DFT results

compound; symmetry; system; functional; remark; result
MnTi3C2As2; P3m1; -; r2SCAN; -; "near-Fermi-level density of states (DOS, window half-width ≈ 0.4 eV) 0.423 states/eV per atom; spin polarization ratio near the Fermi energy -11.61 %; highest spin magnetic moment among all atomic sites 2.433 μ_B"
Ag1 Lu1 Sn1(11-20); P63mc, #186; t_film = 9.2 Å; r2SCAN; -; theoretical band gap 0.00 eV
BaLaAl2O6; Fm-3m; K substituting for La, 1 in 4; optB86b-vdW; doubtful: it includes the strain energy of another functional's geometry; substitution energy 7.79 eV
KTlCl4; I41/a; -; TM; -; formation energy from the elements -1.26 eV/atom
TiV2WSi2; Pm; -; PET-OMAD-S (machine-learned potential); -; bulk modulus B_0 176 GPa
Te2Se; R3m; Sb substituting for Se, 1 in 16; r²SCAN+rVV10; doubtful: it includes the strain energy of another functional's geometry; substitution energy 0.89 eV
MnCo3Ga2; Cmmm; -; r2SCAN; "doubtful; without LO-TO splitting"; highest optical phonon frequency at Γ 295 cm⁻¹
Al2 Co3 Mn1; P4/mmm, #123; -; PBEsol; without LO-TO splitting; highest optical phonon frequency at Γ 387 cm⁻¹
PdPtCu2; P4/mmm; -; r²SCAN+SOC; -; mean atomic volume 13.3 Å3/atom
Mg2 Sn4 Sr1; P-1, #2; substitutional gallium on the tin site (site 4 of 4), substituted fraction x = 1/16; PBEsol; -; near-Fermi-level density of states (DOS, window half-width ≈ 0.4 eV) 0.402 states/eV per atom
Ag1 B2 Ba2 O6; C2/m, #12; substitutional germanium on the boron site, substituted fraction x = 1/6; HSE06; -; substitution energy 1.55 eV
Al3 Nb1 Pd2(101); P4/mmm, #123; t_film = 8.5 Å; r2SCAN; -; near-Fermi-level density of states (DOS, window half-width ≈ 0.2 eV) 0.483 states/eV per atom